Computed values

Calculations on a neutral H interstitial in Na2MgZnAs2 (space group P-4m2) (under -2% of biaxial strain in the (001) plane, 24-atom cell) with GGA-PBEsol yield a largest shift of a host atom of 0.148 Å. With GGA-PBE, we obtain for the V_{N}[0] defect (site 1 of 6) in YSc2Al3N6 (space group Cm) (24 atoms per supercell) a largest shift of a host atom of 0.123 Å. With GGA-PBEsol, we obtain for the O_{i}[0] defect in copper thiochromite (space group I4_1/amd) (28 atoms per supercell) a largest shift of a host atom of 0.510 Å. Calculations on the C_{i}[0] defect in L12 MnNi3 (32 atoms per supercell) with GGA-PBEsol yield a largest shift of a host atom of 0.081 Å. With GGA-PBE, we obtain for the C_{i}[0] defect in Zr3Mo3Bi2 (space group R32) (32 atoms per supercell) a largest shift of a host atom of 0.274 Å. With GGA-PBE, we obtain for the Si_{i}[0] defect in IrNi7Ge2Si6 (space group Pm) (32 atoms per supercell) a largest shift of a host atom of 1.835 Å. With PBE+D3(BJ), we obtain for the Cl_{i}[0] defect in Zn2NCl (space group P3m1) (biaxial ε_∥ = +2%, (0001) plane in the ordered lattice's basis, cell size 36 atoms) a largest shift of a host atom of 2.284 Å. With r2SCAN meta-GGA, we obtain for the H_{i}[0] defect in Ga5N2P2As (space group R3m) (40 atoms per supercell) a largest shift of a host atom of 0.732 Å. Calculations on the C_{i}[0] defect in YCI (space group C2/m) (24 atoms per supercell) with PBE+D3(BJ) yield a largest shift of a host atom of 0.726 Å. With GGA-PBEsol, we obtain for the Li_{i}[0] defect in calcite calcium carbonate (40 atoms per supercell) a largest shift of a host atom of 0.337 Å. With GGA-PBEsol, we obtain for the N_{i}[0] defect in Mo2CrN3 (space group P-6m2) (24 atoms per supercell) (remark: doubtful) a largest shift of a host atom of 0.345 Å. With GGA-PBEsol, we obtain for the Li_{i}[0] defect in Li4RhH4 (space group I4/m) (36 atoms per supercell) a largest shift of a host atom of 0.401 Å. With GGA-PBEsol, we obtain for the O_{i}[0] defect in Y3InN4 (space group Cmmm) (32 atoms per supercell) a largest shift of a host atom of 0.403 Å. With DFT-LDA, we obtain for the V_{N}[0] defect (site 2 of 8) in HfSi2N4 (space group Pm) (28 atoms per supercell) a largest shift of a host atom of 0.453 Å. Calculations on the V_{Al}[0] defect (site 1 of 4) in Al8C3Si3 (space group P-1) (28 atoms per supercell) with GGA-PBEsol yield a largest shift of a host atom of 0.340 Å. Calculations on the Li_{i}[0] defect in cubic perovskite barium zirconate (40 atoms per supercell) with GGA-PBE yield a largest shift of a host atom of 0.346 Å. With r2SCAN+D3(BJ), we obtain for a neutral F interstitial in TiMoS2Se2 (space group P3m1) (24-atom cell) a largest shift of a host atom of 0.751 Å. With GGA-PBE, we obtain for the O_{i}[0] defect in rutile-type silica (24-atom supercell at -3.6% (001) epitaxial strain) a largest shift of a host atom of 0.679 Å. With r2SCAN meta-GGA, we obtain for a neutral H interstitial in AlB2-type HfB2 (space group P6/mmm) (24-atom cell) a largest shift of a host atom of 0.057 Å. With GGA-PBEsol, we obtain for the O_{i}[0] defect in Pb2TiSnO6 (space group I4mm) (30 atoms per supercell) a largest shift of a host atom of 0.586 Å. Calculations on a neutral Si interstitial in β-tin Si (space group I41/amd) (32-atom cell) with GGA-PBEsol yield a largest shift of a host atom of 0.556 Å. With GGA-PBEsol, we obtain for the N_{i}[0] defect in rock-salt hafnium nitride (space group Fm-3m) (32 atoms per supercell) a largest shift of a host atom of 0.316 Å. With GGA-PBEsol, we obtain for a neutral O interstitial in α-Ti (space group P63/mmc) (36-atom cell) a largest shift of a host atom of 0.040 Å. With GGA-PBEsol, we obtain for the Li_{i}[0] defect in zinc-blende boron phosphide (space group F-43m) (54 atoms per supercell) a largest shift of a host atom of 0.054 Å.